## amorphous SiO2 surface with an OH density of 4.1 nm⁻², reaction [C2H3O2]* + Mo(NMe2)4 → NMe2* + [C2H3O2]Mo(NMe2)3 (Mo(NMe2)4 = tetrakis(dimethylamido)molybdenum) at a full inhibitor layer of acetic acid (bound by AcOH + OH* → C2H3O2* + H2O; 3.4 per nm²), 1.45 nm² cell, gas at 10 Pa
transition-state theory on optB88-vdW//r²SCAN+rVV10 results
remark: not checked against measurements; one patch of a glass that a learned potential made; the slab has a lower form; with estimated vibrations
log10 of the rate coefficient for desorption of the gaseous product in s⁻¹ at 250 °C: 10.3